First-principles data

[DFT-HSE06] monoclinic hafnium oxide (#14), La–Li defect pair (La_Hf–Li_i) (remark: some electrons of La_Hf–Li_i(-2) may be the host's own; some electrons of Li_i(-1) may be the host's own): complex binding energy (energy released on pairing) for La_Hf′ + Li_i′ ⇌ (La_Hf–Li_i)′′ = 0.01 eV
[DFT-r2SCAN] monoclinic gallium oxide, F–N defect pair (F_O–N_O): complex binding energy (energy released on pairing) for F_O• + N_O• ⇌ (F_O–N_O)•• = -0.35 eV, complex binding energy (energy released on pairing) for F_O• + N_O× ⇌ (F_O–N_O)• = 0.06 eV, complex binding energy (energy released on pairing) for F_O• + N_O′ ⇌ (F_O–N_O)× = 0.72 eV